Calculated properties

| Compound | Space group | Theory | Remark | E_mix (ref. RbCrS2 and RbCrTe2, both R3m) [meV atom⁻¹] |
|---|---|---|---|---|
| RbCrTeS | No. 8 | SCAN | doubtful: it includes the strain energy of another functional's geometry | 65.75 |